Computed values

Ba6Pt2Au (P-31m)
functional: PBEsol
remark: without LO-TO splitting
highest phonon wavenumber at q = 0 (without LO–TO splitting): 103 cm^-1

BaAg$_{2}$BiAs (No. 129)
functional: r²SCAN
remark: without LO-TO splitting
highest phonon wavenumber at q = 0 (without LO–TO splitting): 198 cm^-1

BaCu2Si (Pmmn)
functional: PBEsol
remark: without LO-TO splitting
highest phonon wavenumber at q = 0 (without LO–TO splitting): 322 cm^-1

Ca$_{3}$Ga$_{4}$Si$_{2}$ (No. 12)
functional: PBEsol
remark: without LO-TO splitting
highest phonon wavenumber at q = 0 (without LO–TO splitting): 367 cm^-1

InAlSe$_{3}$ (No. 160)
functional: r2SCAN+D3(BJ)
remark: without LO-TO splitting
highest phonon wavenumber at q = 0 (without LO–TO splitting): 428 cm^-1

HfPd4Zn5 (P4/mmm)
functional: PET-MAD-S 1.6 (machine-learned potential)
remark: without LO-TO splitting
highest phonon wavenumber at q = 0 (without LO–TO splitting): 200 cm^-1

Cd4HgS3Te2 (Cm)
functional: Stillinger-Weber (force field)
remark: without LO-TO splitting
highest phonon wavenumber at q = 0 (without LO–TO splitting): 364 cm^-1

Pb$_{2}$Sn$_{2}$HgS$_{5}$ (No. 8)
functional: PBEsol
remark: without LO-TO splitting
highest phonon wavenumber at q = 0 (without LO–TO splitting): 310 cm^-1